Computed values

HISS run on C DB backed by three Si atoms near the 4H-SiC(0001)/Al2O3 interface, 0.9 Å into the 4H-SiC from interface 2, the C face, (000-1), of 4H-SiC against Al2O3, total charge 0, reaction: C• + H2 → C-H + H (remark: one path at one site in one model; the released atom ends up bonded, not free; the same calculation in HSE06 missed its lab check) finished: forward barrier = 0.10 eV
HSE06 band edges on the r2SCAN+rVV10 line-up run on a shorted capacitor of polar (Pca21) ZrO2 (001) between Hf-ended HfN(111) electrodes, 8 cation planes thick, rock-salt HfN strained to fit the film, abrupt single-domain model, polarization counted from cubic fluorite (remark: this method missed its lab check; a band edge is near the Fermi level in r2SCAN+rVV10, so carriers may spill into the film) finished: electron barrier (interface that the polarization points away from) = 1.32 eV, electron barrier (interface that the polarization points toward) = 0.58 eV, hole barrier (interface that the polarization points away from) = 4.24 eV, hole barrier (interface that the polarization points toward) = 4.98 eV
HSE06 ΔSCF on r2SCAN geometries run on non-crystalline In–Ga–Zn oxide with [In]:[Ga]:[Zn] = 2:2:1, O atom (neighbours Zn at 1.94 Å (which has 4 O), Ga at 1.98 Å (5 O), Ga at 2.00 Å (5 O), In at 2.36 Å (6 O)), quenched, defect-free, sample ID 4 (remark: not checked against measurements; a learned potential made the glass) finished: core-level O 1s binding-energy shift (relative to its element's mean in the defect-free film) = 0.33 eV
r2SCAN meta-GGA run on amorphous In-Ga-Zn oxide (In:Ga:Zn = 1:3:2), Ga atom (bonded to 4 O; 3.49 Å from the defect) at interstitial H (charge -1; as a hydroxyl; nearest metals Zn at 2.3 Å, Ga at 2.4 Å, Ga at 2.4 Å, In at 2.8 Å and In at 3.2 Å) (remark: not checked against measurements; a learned potential made the glass; metals trap two of the electrons, and in HSE06 such forms are almost never as stable as charge +1; includes a lasting rearrangement of the glass; without the cell's charged background, about 0.2 eV higher per unit of positive charge; with the core hole its sign may differ) finished: initial-state Ga 1s binding-energy shift (relative to its element's mean in the defect-free film) = 0.00 eV, initial-state Ga 1s binding-energy shift (relative to the same atom without the defect) = 0.16 eV
PBE0-D3(BJ) run on the gas-phase reaction [TaMe5]2 → 2 TaMe5 (remark: not checked against measurements; the dimer is a loose pair) finished: dissociation enthalpy at 298 K = 14.8 kJ/mol, reaction entropy at 298 K and 1 bar = 137 J/(mol K)
rev-vdW-DF2 run on reaction Ir(EtCp)(chd)* → Ir(chd)* + (EtCp)* on Ir(211), chd: 1,3-cyclohexadiene finished: Ir-C distance in the transition state (breaking bond) = 2.69 Å, magnitude of the transition state's imaginary frequency (rigid slab) = 142 cm-1, net Bader charge on the adsorbate in the transition state = -0.15 e, zero-point correction to the forward barrier = -0.04 eV
DFT (PBEsol) run on cation-codoped polar orthorhombic Hf0.5Zr0.5O2 containing Gd (3.12% of cation sites) and Ta (3.12% of cation sites), zero external stress, random alloy modelled by one Hf15Zr15GdTaO64 SQS (remark: not checked against measurements) finished: lattice constant a = 5.249 Å, lattice constant b = 5.042 Å, lattice constant c = 5.064 Å
HSE06 hybrid DFT run on α-quartz SiO2 [P3221], interstitial Ir, net spin 0 μB at charge -1 and 1 μB at charge -2, in a metastable form at charge -2 (remark: one vibration describes it poorly; such values missed their lab check) finished: Huang Rhys factor (charge -1, from the geometry of charge -2) = 61, effective phonon energy (charge -1, along the -1/-2 configuration coordinate) = 22 meV, effective phonon energy (charge -2, along the -1/-2 configuration coordinate) = 23 meV, emission width at 0 K (hole capture at charge -2) = 0.52 eV
CCSD(T)//ωB97X-D3(BJ) run on the gas-phase silylation SiH3N(CH3)2 + SiHCl3 → CH3N(CH3)SiH2SiCl3 + H2 (remark: not checked against measurements) finished: activation enthalpy at 298 K (from separated reactants, singlet path) = 225.8 kJ/mol
LAK on r2SCAN geometries run on InGaZnO4 with an amorphous structure, In atom (bonded to 6 O; 2.81 Å from the defect) at interstitial H (charge -1; as H on metal; nearest metals Ga at 1.6 Å, In at 2.5 Å, In at 2.8 Å, In at 3.1 Å and Ga at 3.2 Å) (remark: such values missed their lab check, which had only other elements; a learned potential made the glass; usually not the lowest form at this charge) finished: quadrupole coupling C_Q of ¹¹⁵In = 169 MHz
LAK on r2SCAN geometries run on non-crystalline In–Ga–Zn oxide with [In]:[Ga]:[Zn] = 5:1:3, O atom (bonded to 4 In; 3.45 Å from the defect) at interstitial H (charge +1; as a hydroxyl; nearest metals Zn at 2.4 Å, In at 2.5 Å, In at 2.8 Å, In at 3.0 Å and In at 3.1 Å) (remark: such values missed their lab check; a learned potential made the glass; the sign means little, as η is near 1) finished: quadrupole coupling C_Q of ¹⁷O = 2.08 MHz
r2SCAN+rVV10 run on iPrOH adsorbed on a free monolayer of h-BN, coverage 0.74 per nm², intact (remark: not checked against measurements) finished: adsorption energy (negative if bound) = -0.31 eV
ωB97M-V/SMD//B3LYP-D4 with 12 explicit outer waters plus a DLPNO-CCSD(T) correction found without them run on aqueous half-reaction [Sn(OH)3(H2O)3]⁺ + 2 H⁺ + 2 e⁻ ⇌ [Sn(OH)(H2O)3]⁺ + 2 H2O (remark: the method's mean absolute error on like measurements is 0.09 V; a structure keeps a stray imaginary mode) finished: standard reduction potential vs SHE = 0.07 V
ωB97M-V//ωB97X-D3(BJ) run on gas-phase ion-pair production with cation rearrangement (e⁻ + PbI3 → PbI2⁺ + I⁻ + e⁻) (remark: not checked against measurements) finished: thermochemical threshold energy at 0 K = 6.20 eV
r2SCAN meta-GGA run on YGe3 [#63], relaxed using the r2SCAN functional, c the shortest axis and b the longest finished: ballistic conductance per area (across the (111) plane) = 0.522 ×10¹⁵ S/m²
RPBE ΔSCF on r2SCAN+rVV10 geometries run on clean RuAl(110) surface, surface Ru atom (bonded to H, 6 Al and 4 Ru, and to Si of the adsorbate; 0.1 Å above the adsorbate-free surface's top heavy atom; one of 2 alike) beside reacted SiH2(NMe2)2 (split into C4H12N2Si (on Al and Ru) and 2 × H (on Ru)), coverage = 1.00/nm2 (remark: its lab check passed, but had no case like this; its calibration, in a metal, may not carry over; other products may be lower) finished: core-level Ru 3d5/2 binding energy (from the Fermi level, calibrated to one measured line) = 278.93 eV
HSE06 hybrid DFT run on monoclinic ZrO2 [P21/c], N on O's site next to a vacancy of O, charge 0, spin 1/2, on the O site with 4 Zr at a mean 2.21 Å and the O site with 3 Zr at a mean 2.09 Å, about C1 symmetry, nucleus: N with 4 Zr at 2.09 to 2.24 Å, part of the defect, 4.41 Å from the atom with the most spin finished: principal ¹⁴N hyperfine value (smallest in size) = -0.49 MHz, principal ¹⁴N hyperfine value (middle in size) = -0.79 MHz, principal ¹⁴N hyperfine value (largest in size) = 3.88 MHz, core-polarization part of the isotropic ¹⁴N hyperfine coupling = -0.75 MHz
scalar-relativistic r2SCAN run on an isolated pair of neutral Ag and In atoms, lowest electronic state found, relative to the separate atoms (remark: not checked against measurements) finished: interaction energy (1.4 Å apart) = 46.57 eV, interaction energy (1.5 Å apart) = 29.68 eV, interaction energy (1.6 Å apart) = 18.67 eV, interaction energy (1.8 Å apart) = 6.542 eV, interaction energy (2 Å apart) = 1.354 eV, interaction energy (2.2 Å apart) = -0.829 eV
HSE06 (relaxed in HSE06) run on a-InGaZnO (In:Ga:Zn = 2:1:1) with one O atom replaced by N, O site with Ga–O = 1.87 Å and In–O = 2.05, 2.14 Å before defect formation (remark: a learned potential made the glass; not checked against measurements, and a related check on crystals missed; one site in one model) finished: reaction energy of filling the O vacancy (negative if favourable) (from ½N2, charge 0 when empty and -1 when filled, Fermi level at the conduction band minimum) = 0.67 eV, reaction energy of filling the O vacancy (negative if favourable) (from ½N2, charge +2 when empty and -1 when filled, Fermi level at the conduction band minimum) = -0.41 eV
PBEsol ΔSCF on r2SCAN+rVV10 geometries run on gaseous bis(ethylcyclopentadienyl)ruthenium (Ru(EtCp)2), Ru atom (bonded to 10 C), single molecule in vacuum (remark: its lab check passed, but lacked some of these elements; its calibration, in a metal, may not carry over; less sure for a transition metal in a compound) finished: core-level Ru 3d5/2 binding energy (from the vacuum level, calibrated to one measured line) = 285.43 eV
DD-PBE0 run on interstitial H in amorphous Ga-Zn oxide (Ga:Zn = 5:1), 174-atom sample no. 6, Fermi level at the conduction band minimum, against ½H2 (remark: a learned potential made the glass; the activation energy is too high, to judge by measurements) finished: lowest formation energy plus long-range migration barrier (charge +1) = 1.65 eV
ωB97X-D3(BJ) run on reactant complex of the gas-phase protolysis Ni(tmeda)Cl2 + CH3OH → Ni(tmeda)(CH3O)Cl + HCl, triplet; tmeda: tetramethylethylenediamine finished: entropy at 298 K and 1 bar relative to the separated reactants = -168.0 J/(mol K), total Hirshfeld charge on the first reactant's atoms = -0.09 e, net spin population on the first reactant's atoms = 1.96
scalar-relativistic LDA run on isolated system of one neutral cobalt atom and one neutral iridium atom, lowest-energy state found, with respect to the isolated atoms (remark: not checked against measurements) finished: interaction energy (0.8 Å apart) = 403.8 eV, interaction energy (0.9 Å apart) = 232.5 eV
transition-state theory on optB88-vdW//r2SCAN+rVV10 run on clean TiN(100) surface, reaction RuCp2 → C10H9Ru* + H* (by C-H scission, with the H going to the surface's N; RuCp2 = bis(cyclopentadienyl)ruthenium) at a full inhibitor layer of butylphosphonic acid (bound by BuPO3H2 → PC4H10O3* + ½ H2; 5.6 per nm²), 10 Pa gas pressure, 1.78 nm² cell (remark: not checked against measurements; a surface atom is drawn up, over an unknown barrier; from a constrained structure, not a true saddle; its electronic state is in doubt; the final products' energy is unknown; with estimated vibrations) finished: log10 of the net rate per site in s⁻¹, ignoring competing reactions (150 °C) = -167.3, log10 of the net rate per site in s⁻¹, ignoring competing reactions (250 °C) = -135.3, log10 of the net rate per site in s⁻¹, ignoring competing reactions (350 °C) = -113.5
RPBE on r2SCAN geometries run on copper interstitial in amorphous Mo2C, starting positions at the largest voids, after relaxation, mean over sites (remark: not checked against measurements; a learned potential made the glass) finished: solution energy (against bulk Cu) = 1.27 eV
DFT (PBEsol) run on diffusion of the Ni vacancy in bulk NiAl (remark: the same calculation in r2SCAN missed its lab check) finished: migration barrier = 2.64 eV
r2SCAN on r2SCAN+rVV10 geometries run on clean Mo(110) surface, Cl atom (in Cl2Ti; bonded to Ti, and to 3 Mo of the surface) of the adsorbed product of the step TiCl3* → TiCl2* + Cl* (earlier: TiCl4 dissociates at its bond to Cl), coverage = 0.89/nm2 (remark: the product may have lower forms) finished: Bader charge of Cl (ground state) = -0.72 e, Bader charge of Cl (with the core hole, counting its charge) = -0.17 e, adsorbate's gain of Bader electrons with the core hole (which overstates the charge transfer) = 0.62
r2SCAN meta-GGA run on antipolar orthorhombic (Pbca) Hf0.5Zr0.5O2 with Al on 12.5% of the cation sites and F on 6.25% of the anion sites, stress-free, one quasi-random Hf14Zr14Al4O60F4 cell (remark: not checked against measurements) finished: shortest edge of the pseudocubic cell = 5.012 Å, middle edge of the pseudocubic cell = 5.064 Å, longest edge of the pseudocubic cell = 5.218 Å
r2SCAN ΔSCF run on c-indium oxide, Cl_O defect, charge +1, atom: O with 4 In at 2.08 to 2.24 Å, 4.3 Å from the defect (remark: such values missed their lab check) finished: core-level O 1s binding-energy shift (relative to the perfect crystal) = 0.63 eV, initial-state part of the O 1s shift (relative to the perfect crystal) = 0.57 eV, final-state (screening) part of the O 1s shift (relative to the perfect crystal) = 0.06 eV
PBE0-D3(BJ) run on gas-phase reaction Ge(iPr)Cl3 → GeHCl3 + propene (remark: not checked against measurements) finished: reaction enthalpy at 298 K = 145.6 kJ/mol, reaction entropy at 298 K and 1 bar = 167 J/(mol K)
r2SCAN + transition-state theory run on O-site vacancy in amorphous quaternary In–Ga–Zn–O, In:Ga:Zn = 2:1:3, S7 (162-atom structural model) (remark: a learned potential made the glass; not checked against measurements) finished: log10 of the defect's diffusivity in cm²/s (at 100 °C, Fermi level at the conduction band minimum, with trapping at charge 0) = -20.4, log10 of the defect's diffusivity in cm²/s (at 200 °C, Fermi level at the conduction band minimum, with trapping at charge 0) = -16.2, log10 of the defect's diffusivity in cm²/s (at 300 °C, Fermi level at the conduction band minimum, with trapping at charge 0) = -13.4, log10 of the defect's diffusivity in cm²/s (at 400 °C, Fermi level at the conduction band minimum, with trapping at charge 0) = -11.4
rev-vdW-DF2 run on an adatom of Au on free-standing monolayer MoS2 (2H) under 2% biaxial compression (remark: not checked against measurements) finished: binding energy of the free neutral atom to the sheet (positive if bound) = 0.89 eV